CCSD(T)//ωB97X-D3(BJ) predicts that gaseous SiFClI2 (name: chlorofluorodiiodosilane) (remark: not checked against measurements) has an E(neutral) − E(anion) with both at the neutral equilibrium geometry of 0.03 eV, an adiabatic electron affinity E_ea of 1.38 eV and a first VDE of the corresponding monoanion of 2.61 eV.

TASK predicts that near-interfacial V_O (H added) in HfO₂/Si(001) (0.3 Å into the amorphous HfO2 from interface 1, the upper (001) face of Si against HfO2) (remark: one site in one model; one charge is only metastable; the passivant doesn't stay bonded at the defect; its depth differs with its charge; the same calculation in HSE06 missed its lab check) has an ε(+1/0) − E_VBM, Si of 1.46 eV.

r2SCAN+rVV10 gives a surface Ir atom (bonded to 9 Ir, and to C of the adsorbate; 0.2 Å above the adsorbate-free surface's top heavy atom; one of 2 alike) beside reacted CoCp(CO)2 (split into C5H5Co (on Ir) and 2 × CO (on Ir)) on bare Ir(111) (coverage 0.98 per nm²) (remark: other products may be lower) a shortest Ir-Ir bond distance of 2.71 Å, a d_max(Ir–Ir) of 2.86 Å and an Ir–C bond length to the adsorbate of 1.83 Å.

G0W0 from r2SCAN + r2SCAN+rVV10 relaxation energies predicts that C at an interstitial site (Cᵢ) in 2H-tungsten disulfide (remark: a lower state may be missing; not converged with the cell's size; not checked against measurements) has a trap level E_t − E_v (0/-1) of 0.68 eV and a trap level E_t − E_v (-1/-2) of 1.34 eV.

PBEsol ΔSCF on HSE06 geometries gives an N atom (bonded to 1 Al at 1.86 Å and 3 Ga at 1.96 to 1.99 Å; 2.4 Å from the defect's centre; 4.1 Å into the Al0.25Ga0.75N from the interface at the N face (000-1) of GaN) at interstitial H (charge -1; 5.4 Å into the Al0.25Ga0.75N from the interface at the N face (000-1) of GaN) in a stack of fully strained Al₀.₂₅Ga₀.₇₅N on (0001) GaN (remark: atoms' shifts narrowly missed their lab check; one small model of the interface; the alloy is an ordered stand-in) an E_B(N 1s, with defect) − E_B(N 1s, same atom without defect) of -0.57 eV, an initial-state component of the N 1s CLS vs. the same atom in the defect-free cell of -0.52 eV and a final-state term of ΔE_B(N 1s) relative to the same atom in the defect-free model of -0.05 eV.

HSE06 + Boltzmann transport with a constant mean free path predicts that TiBe (space group Pm3̄m) (r2SCAN structure) (remark: the same calculation in r2SCAN missed its lab check; it may really have a gap in this method) has an apparent carrier conc. n_Hall at 295 K (from magnitude of avg. R_H) of 0.343 ×10²² cm⁻³ and a ratio of Hall mobility to mean free path (in nm) at 295 K of 5.76 cm² V⁻¹ s⁻¹.

optB88-vdW//rev-vdW-DF2 predicts that the reaction Mo(CH2CHCH2)Cp(CO)2* → Mo(CH2CHCH2)(CO)2* + (Cp)* on Mo(110) precovered with 2.9 CH2CHCH2 per nm² (1.75 nm² cell) (remark: the same calculation in rev-vdW-DF2 missed its lab check on clean surfaces' barriers; the layer rearranges into a higher form than its reference, and a lower one may exist; an adsorbed state may be short-lived; the search may have missed a lower arrangement of the layer; a lower path may have been missed; only an estimate, as no saddle converged; DFT didn't follow the whole path) has a transition-state energy relative to the adsorbed reactant of 3.00 eV.

ωB97M-V//ωB97X-D3(BJ) gives gaseous ZrHF (name: fluorohydridozirconium) a multiplicity of the most stable spin state of 3.

r2SCAN gives the (112) antiphase boundary in iron monoaluminide (space group Pm3̄m) (with a shift of 1/2[11-1]) (remark: rough) an expansion normal to the fault plane of 0.09 Å.

r2SCAN+rVV10 gives the reaction SiH2* → SiH* + H* (decomposition of an adsorbed fragment; the group's H moves to a surface Ge atom that is bonded to its site) bridging neighbouring atoms of two dimers in one row (Ge and Sn) on otherwise clean Ge(001)-2×1 (2.56 nm² cell) (remark: not checked against measurements; other bonds change too; the initial surface has a lower form; the surface rearranged as it relaxed) a reaction energy (ΔE_rxn) of 0.60 eV.

unimolecular rate theory on PBE0-D3(BJ) gives gaseous PtF6 (10 Pa in 100 Pa of N2) (remark: the same calculation in ωB97M-V missed its lab check on main-group rates; spin-orbit coupling is treated only roughly) a lg(k_upper / s⁻¹) at 100 °C, one-step unimolecular decomposition, sum over channels of -10.9, a lg(k_upper / s⁻¹) at 200 °C, one-step unimolecular decomposition, sum over channels of -5.3, a lg(k_upper / s⁻¹) at 300 °C, one-step unimolecular decomposition, sum over channels of -1.9, a lg(k_upper / s⁻¹) at 400 °C, one-step unimolecular decomposition, sum over channels of 0.3 and a minimum possible temperature for the overall single-step unimolecular decomposition rate to reach 0.01 s⁻¹ of 295 °C.

r2SCAN predicts that a free-standing 0.47 nm diameter [110] nanowire of NiSi2 (space group Fm-3m) (5 atoms per repeat, as Ni2Si3) (remark: magnetic here, unlike the bulk, perhaps spuriously; its moments gain little, and may vanish with more k-points) has a largest atomic moment, m_max of 0.18 μB, a lowest site magnetic moment (largest moment taken as positive) of 0.01 μB and a net total of the atom-resolved magnetic moments (5-atom cell) of 0.34 μB.